Calculated properties

According to r²SCAN, Y4PdCu2Zn (R-3m) has an a-axis length of 4.945 angstrom, a unit cell dimension c of 24.25 angstrom, a calculated density of 6.348 g/cm3, an average nearest-neighbor distance of 2.992 angstrom and a shortest interatomic distance of 2.968 angstrom. At the BEEF-vdW level, Ge1 Hf1 Ni1 Si1 Zr1 (Cm) (remark: doubtful: it includes the strain energy of another functional's geometry) shows an energy relative to the composition-weighted average of Hf2NiGeSi and Zr2NiGeSi in their C2/m forms of 0.525 meV atom⁻¹. According to HSEsol, the point defect Sc_{V} in Se8 Ta1 V2 W1 (Imm2) (1 in 4) has a total spin moment per cell of 2.08 μ_B and a largest single-site spin moment (m_max) of 1.298 μ_B. At the r²SCAN level, Mn2 O6 Ti1 (10-10) (P-31m) (16.5 Å film) (remark: not the ground state) shows a VBM depth below vacuum of 5.94 eV.